Simulation summary

According to DFT-r2SCAN, LaGa2Ge2 [I4/mmm] has a Bader volume averaged over La sites of 23.2 Å^3, a Bader volume averaged over Ga sites of 18.4 Å^3 and a Bader volume averaged over Ge sites of 23.0 Å^3.
At the r2SCAN+rVV10 level, C7H12N12O4S [P-1] shows a Bader volume averaged over C sites of 8.0 Å^3, a Bader volume averaged over H sites of 4.1 Å^3, a Bader volume averaged over O sites of 16.7 Å^3, a Bader volume averaged over N sites of 12.5 Å^3 and a Bader volume averaged over S sites of 16.4 Å^3.